First-principles data

the Mn-Fe-Ni compound Mn<sub>2</sub>Fe<sub>3</sub>Ni<sub>5</sub> (space group P2/m) ((001) in-plane biaxial strain of -1.5%) was studied in DFT-PBE, where its net magnetic moment equals 1.77 μB per atom.
Within DFT-PBE, strontium zirconium tin oxide (Sr<sub>2</sub>ZrSnO<sub>6</sub>) (space group P4/mmm) is found to have a volume of 14.4 Å³ per atom.
monoclinic WO3 (space group P21/c) was studied in HSE06@PBE, where its calculated band gap equals 3.35 eV. As measured, it has a band gap of 2.8 eV (approximate).
indium gallium aluminum nitride (In<sub>2</sub>Ga<sub>3</sub>AlN<sub>6</sub>) (space group Cm) was studied in GFN1-xTB (tight binding), where its shear modulus (Hill average) equals 41.65 GPa, its Young's modulus (Hill average) equals 108.3 GPa, its Poisson's ratio (Hill average) equals 0.300, its Vickers hardness (empirical estimate) equals 6.289 GPa, its longitudinal speed of sound in a polycrystal equals 5.210 km/s and its transverse speed of sound in a polycrystal equals 2.783 km/s.